Simulation summary

[DFT-r2SCAN] hcp-Ru STGB (10-11)[1-210] with Y solute, 1 solute atom per 0.66 nm² (remark: not checked against measurements): ΔE_seg,FS from substitutional bulk Ru, solute in as-cleaved position, negative if bound = -3.16 eV